First-principles data

| crystal | space group | functional | root-mean-square Fermi velocity [10⁵ m/s] | plasma frequency along a [eV] | plasma frequency along b [eV] | plasma frequency along c [eV] |
|---|---|---|---|---|---|---|
| TiAl3 | I4/mmm | DFT-r2SCAN | 4.74 | 3.77 | 3.77 | 2.26 |
| Sn4Ni3 | C2/m | DFT-r2SCAN | 6.44 | 4.08 | 5.74 | 4.85 |
| HfZrPt6 | P63/mmc | DFT-r2SCAN | 5.54 | 1.83 | 1.83 | 2.61 |
| Ir3Os | Pm-3m | DFT-r2SCAN | 7.61 | 9.44 | 9.44 | 9.44 |
| Ga3Rh4Ta | I4/mmm | DFT-r2SCAN | 3.60 | 4.97 | 4.97 | 1.61 |
| D022 Al3Ta | - | DFT-r2SCAN | 3.47 | 1.88 | 1.88 | 1.95 |
| cubic VSrO3 | Pm-3m | DFT-r2SCAN | 4.14 | 3.27 | 3.27 | 3.27 |
| Ga4PtNi3 | R3 | DFT-r2SCAN | 4.06 | 3.08 | 3.08 | 3.14 |
| PdBaGe | P213 | DFT-r2SCAN | 4.58 | 2.15 | 2.15 | 2.15 |
| AlPt2 | Pmma | DFT-r2SCAN | 3.46 | 1.95 | 2.10 | 1.67 |
| Y4AsSe3 | I4/mmm | DFT-r2SCAN | 7.53 | 5.59 | 5.59 | 3.64 |
| Zr2Si | I4/mcm | DFT-r2SCAN | 4.59 | 2.77 | 2.77 | 4.69 |
| Au3Mg | Pm-3m | DFT-r2SCAN | 12.83 | 8.52 | 8.52 | 8.52 |
| MgCu2-type Pt2Ba | - | DFT-r2SCAN | 4.65 | 3.40 | 3.40 | 3.40 |
| Y4GeTe3 | R-3m | DFT-r2SCAN | 5.56 | 3.55 | 3.55 | 2.64 |
| Ta5Sr3O15 | P4/mbm | DFT-r2SCAN | 4.67 | 1.22 | 1.22 | 3.42 |
| MoNb2Ti3 | P21/m | DFT-r2SCAN | 2.83 | 4.13 | 3.21 | 3.15 |
| TaHfC2 | R-3m | DFT-r2SCAN | 8.30 | 6.31 | 6.31 | 6.66 |
| Ru2Si | Pnma | DFT-r2SCAN | 3.01 | 2.94 | 4.45 | 3.29 |
| Tc3Ti5 | P4/mmm | DFT-r2SCAN | 3.59 | 4.33 | 4.33 | 2.78 |
| OsMo2B2 | Pnnm | DFT-r2SCAN | 3.24 | 3.21 | 3.70 | 4.33 |
| SnAuMg4 | Pnma | DFT-r2SCAN | 7.12 | 3.77 | 5.90 | 3.99 |
| TaS2 | P63/mmc | DFT-r2SCAN | 2.49 | 2.50 | 2.50 | 0.95 |
| MoB-type WB | - | DFT-r2SCAN | 7.06 | 6.31 | 6.31 | 4.98 |
| In5CaO8 | F-43m | DFT-r2SCAN | 6.38 | 2.66 | 2.66 | 2.66 |
| Y5SbTe4 | I4/mmm | DFT-r2SCAN | 5.96 | 4.37 | 4.37 | 1.82 |
| In2Sr4N | I41/amd | DFT-r2SCAN | 3.20 | 2.40 | 2.40 | 1.07 |
| V3P | P42/n | DFT-r2SCAN | 1.58 | 1.81 | 1.81 | 1.73 |
| In2Cu3 | P-3m1 | DFT-r2SCAN | 11.29 | 7.16 | 7.16 | 6.23 |
| InAuMg | F-43m | DFT-r2SCAN | 11.49 | 7.66 | 7.66 | 7.66 |
| Al4Au8Y | I4/mmm | DFT-r2SCAN | 7.00 | 4.62 | 4.62 | 5.92 |
| Al3NiMg | P4/mmm | DFT-r2SCAN | 8.52 | 7.90 | 7.90 | 3.99 |